* aqueous conversion of [Al(HO2)3(H2O)3] (octahedral, singlet, ligand bound by 3 O, protonated at O ×3) to [Al(HO2)2(H2O2)(OH)(H2O)2] (octahedral, singlet, ligand bound by 2 O and 1 OH, protonated at O ×3 and coordinated O), balanced by liquid water; ligand, in any protonation state: peroxide: LC-ωPBE-D3(BJ)/SMD//B3LYP-D4 with no outer waters (remark: not checked against measurements) standard Gibbs energy change at 25 °C 0.7 kJ/mol
* aqueous conversion of [Ni(C2HO4)(H2O)5]⁺ (octahedral, triplet, ligand bound by 1 carboxyl O, protonated at carboxyl O) to [Ni(C2HO4)(H2O)4]⁺ (octahedral, triplet, ligand bound by 2 carboxyl O, protonated at carboxyl O), balanced by liquid water; ligand, in any protonation state: oxalate: r²SCAN-D4/SMD//B3LYP-D4 with no outer waters (remark: not checked against measurements) standard Gibbs energy change at 25 °C 0.9 kJ/mol
* aqueous conversion of [Ru(C7H4O3)(H2O)4]⁺ (octahedral, doublet, ligand bound by 1 carboxyl O and 1 phenolic O) to [Ru(C7H5O3)(OH)(H2O)3]⁺ (octahedral, doublet, ligand bound by 1 carboxyl O and 1 phenolic O, protonated at carboxyl O), balanced by liquid water; ligand, in any protonation state: salicylate: LC-ωPBE-D3(BJ)/SMD//B3LYP-D4 with no outer waters (remark: not checked against measurements) standard Gibbs energy change at 25 °C 15.2 kJ/mol
* the aqueous conversion of [Sc(H2PO4)(H2O)5]²⁺ (octahedral, singlet, ligand bound by 1 phosphoryl O, protonated at phosphoryl O ×2) to [Sc(H2PO4)(H2O)7]²⁺ (dodecahedral, singlet, ligand bound by 1 phosphoryl O, protonated at phosphoryl O ×2), balanced by liquid water; ligand, in any protonation state: phosphate: ωB97M-V/SMD//B3LYP-D4 with 12 explicit outer waters and a learned potential's vibrations (remark: not checked against measurements; unsure by about 10 kJ/mol) standard Gibbs energy change at 25 °C 26.0 kJ/mol